First-principles data

- Sc9Hf2Zr (space group Immm), -0.75% uniaxial strain along [010]: HSEsol DOS near EF (about ±0.4 eV) 1.199 states/eV per atom, strain-induced change in total energy 0.150 meV per atom, stress along the uniaxial loading direction (positive for tension) -0.328 GPa
- MoHfGe (space group #62), biaxial ε∥ = +1%, (010) plane: HSE DOS near EF (about ±0.4 eV) 0.340 states/eV per atom, strain-induced change in total energy 2.935 meV per atom, mean in-plane stress σ∥ (positive = tensile) 2.769 GPa
- SnAu5 (space group #2): HSE DOS near EF (about ±0.4 eV) 0.268 states/eV per atom
- In6Cu3Hf2La (space group #12): GGA-PBEsol DOS near EF (about ±0.4 eV) 0.478 states/eV per atom, isotropic shear modulus μ (Hill approximation) 44.61 GPa, Young's modulus (Voigt–Reuss–Hill average) 114.5 GPa, isotropic Poisson ratio (VRH) 0.283, longitudinal sound velocity vl (polycrystalline) 3.956 km s⁻¹, vt (polycrystal) 2.176 km s⁻¹
- TaNb2 (space group Fd-3m): r2SCAN-L DOS near EF (about ±0.4 eV) 0.970 states/eV per atom
- NiCo2RuSi8 (space group #123), biaxial ε∥ = +2%, (001) plane: rSCAN DOS near EF (about ±0.4 eV) 0.352 states/eV per atom
- Zn2Zr7HfMg2 (space group #107), uniaxial strain ε = +3% along [001]: rVV10 DOS near EF (about ±0.4 eV) 0.987 states/eV per atom, strain-induced change in total energy 2.537 meV per atom, stress along the uniaxial loading direction (positive for tension) 1.106 GPa
- IrTaZr2 (space group #65): BEEF-vdW DOS near EF (about ±0.4 eV) 0.939 states/eV per atom
- Y6In3PN2 (space group C2/m), on the lattice of Sc6In3PN2: rev-vdW-DF2 DOS near EF (about ±0.4 eV) 0.439 states/eV per atom
- AuIn4As5 (space group #44): HSE DOS near EF (about ±0.4 eV) 0.304 states/eV per atom
- InAgPdPt (space group #35): HSE DOS near EF (about ±0.4 eV) 0.252 states/eV per atom
- ZnNi2La2 (space group #12): HSE DOS near EF (about ±0.4 eV) 0.553 states/eV per atom
- Ti6Ru2ZnCd3 (space group I4mm): AM05 DOS near EF (about ±0.4 eV) 0.882 states/eV per atom
- BiFeTiNaO6 (space group #146): revTPSS DOS near EF (about ±0.4 eV) 0.241 states/eV per atom, spin polarization ratio near the Fermi energy -87.85 %, largest on-site spin moment 1.677 Bohr magnetons
- RuAl (space group P2/m): GGA-PBEsol (remark: doubtful: it relaxed to a cell whose proportions differ from the given one's by over 8%) DOS near EF (about ±0.4 eV) 0.768 states/eV per atom
- PdRu7Si4 (space group I-42m): HSE12 DOS near EF (about ±0.4 eV) 0.695 states/eV per atom
- AlNbTi6C4 (space group #187): HSE DOS near EF (about ±0.4 eV) 0.349 states/eV per atom
- V3ScB8 (space group #191): GGA-PBEsol DOS near EF (about ±0.4 eV) 0.298 states/eV per atom, isotropic shear modulus μ (Hill approximation) 253.2 GPa, Young's modulus (Voigt–Reuss–Hill average) 578.7 GPa, elastic constant C11 662.2 GPa, elastic constant C12 95.29 GPa, elastic constant C13 115.0 GPa
- PdPtSi (space group #129): HSEsol+SOC DOS near EF (about ±0.4 eV) 0.097 states/eV per atom
- AlTi3CN MAX phase (space group #164): HISS DOS near EF (about ±0.4 eV) 0.326 states/eV per atom
- ZrMo3Se8 (space group #164): LDA DOS near EF (about ±0.4 eV) 0.584 states/eV per atom
- YZnMgSi2 (space group #47): LDA DOS near EF (about ±0.4 eV) 0.314 states/eV per atom
- ZnZrHfN (space group #12): LDA DOS near EF (about ±0.4 eV) 0.443 states/eV per atom
- In4ScLuS8 (space group #12), biaxial ε∥ = -3%, (010) plane: r2SCAN+SOC DOS near EF (about ±0.4 eV) 0.378 states/eV per atom, strain-induced change in total energy 9.058 meV per atom, mean in-plane stress σ∥ (positive = tensile) -1.821 GPa